Calculated properties

[LAK on r²SCAN geometries] amorphous In-Ga oxide (In:Ga = 1:2), O atom (bonded to 3 Ga at 1.83 to 2.02 Å), defect-free, quenched sample 2 (remark: such values missed their lab check; a learned potential made the glass): quadrupole coupling C_Q of ¹⁷O = -5.70 MHz
[r²SCAN] InGaZnO₄ (amorphous, quench rate = 270 K/ps), O atom (bonded to 3 In and 1 Zn at 1.94 to 2.33 Å), pristine, quenched model 5 (remark: such values missed their lab check; a learned potential made the glass): quadrupole coupling C_Q of ¹⁷O = 2.01 MHz, field-gradient asymmetry η = 0.42